Crystal  Space group  Case  Functional  Remark  Result
MgO  Fm-3m  B on Mg's site, charge -1, atom: O with 1 B at 1.36 Å and 5 Mg at 2.20 to 2.23 Å, 1.4 Å from the defect  PBEsol ΔSCF on r2SCAN geometries  such values missed their lab check  O 1s core-level shift relative to the perfect crystal 1.71 eV
the reactant complex of the gas-phase reaction HfCpCl3 + Si(OCH3)(OSiH3)3 → Hf(OSi(OSiH3)3)CpCl2 + CH3Cl  -  singlet; second reactant: a molecular model of a methoxy group; surface modeled: silica  ωB97M-V//ωB97X-D3(BJ)  not checked against measurements  enthalpy minus the summed enthalpies of the isolated reactants, all at 298 K -75.4 kJ mol⁻¹
a single Rh adatom at a B step (with a triangular microfacet), with In in every second site of its edge, of Rh(111)  -  -  transition-state theory on RPBE with PBEsol's prefactor  the same calculation in r2SCAN+rVV10 missed its lab check on barriers; the adatom is metastable, as it's lower once it enters or rearranges the surface; the added element's arrangement is assumed; the prefactor is assumed, and may be tenfold off  kex,down per path (T = 25 °C) 1.6e+09 s⁻¹; kex,down per path (T = 100 °C) 6.7e+09 s⁻¹; kex,down per path (T = 250 °C) 3.5e+10 s⁻¹; kex,down per path (T = 400 °C) 8.8e+10 s⁻¹
amorphous HfO2 film surface with an areal OH density of 6.7/nm²  -  reaction C3H9OSi* + H2O → C3H10OSi + OH* at a full inhibitor layer of (diethylamino)trimethylsilane (bound by SiMe3(NEt2) + H* → SiC3H9* + C4H11N; 2.5 per nm²), 1.19 nm² supercell  ωB97M-V//r2SCAN+rVV10  r2SCAN+rVV10 missed its lab check on layers' densities and losses; one patch of a glass that a learned potential made  reaction barrier from the adsorbed state 0.80 eV; transition-state energy relative to the separated reactants 0.05 eV; ΔE, separated reactants → adsorbed products -0.03 eV; E(separated products) − E(separated reactants) 0.52 eV; gaseous product desorption energy 0.55 eV